Calculated properties

Compound & Space group & Case & Functional & Result \\
\hline
PZT 50/50 & Pmm2 & +1.5% (010) biaxial strain & DFT-PBEsol & maximum first-shell bond length around lead 2.914 Å; strain along the (010) plane normal -1.020 % \\
BaPbHfZrO6 & Pmmm & -2% uniaxial strain along [010] & DFT-r2SCAN & maximum first-shell bond length around lead 2.970 Å; strain averaged over the two transverse directions 0.565 % \\
MgPbGe$_{2}$N$_{4}$ & Cm & at 7.5 GPa & DFT-PBE & maximum first-shell bond length around lead 2.374 Å; dilatation ΔV/V -7.138 % \\
Pb$_{2}$Ti$_{2}$P$_{3}$F$_{3}$ & Pmmm & -4.5% (001) biaxial strain & DFT-PBEsol & maximum first-shell bond length around lead 3.079 Å; strain along the (001) plane normal 3.377 % \\
Pb2SSe & P21/m & +1.2% uniaxial strain along [001] & DFT-PBE & maximum first-shell bond length around lead 3.125 Å; strain averaged over the two transverse directions -0.394 % \\
Pb$_{2}$Si & Imm2 & -0.75% axial strain in the [100] direction & DFT-r2SCAN & maximum first-shell bond length around lead 2.998 Å; strain averaged over the two transverse directions 0.266 % \\
PZO & Amm2 & -2% axial strain in the [010] direction & DFT-r2SCAN & maximum first-shell bond length around lead 2.650 Å; strain averaged over the two transverse directions 0.670 % \\
lead metatantalate & Pnma & - & DFT-PBEsol & maximum first-shell bond length around lead 2.714 Å \\
PbAl$_{2}$ZrO$_{6}$ & Imm2 & -4.5% (010) biaxial strain & DFT-PBEsol & maximum first-shell bond length around lead 2.477 Å; strain along the (010) plane normal 5.612 % \\
PbSn & F222 & -0.5% (100) biaxial strain & DFT-PBEsol & maximum first-shell bond length around lead 3.216 Å; strain along the (100) plane normal 0.344 % \\
Rb$_{2}$PbO$_{3}$ & Cmcm & +1.6% axial strain in the [100] direction & DFT-PBEsol & maximum first-shell bond length around lead 2.194 Å; strain averaged over the two transverse directions -0.314 % \\
Cs$_{2}$PbO$_{3}$ & Cmcm & +2% (001) biaxial strain & DFT-PBEsol & maximum first-shell bond length around lead 2.198 Å; strain along the (001) plane normal -0.886 % \\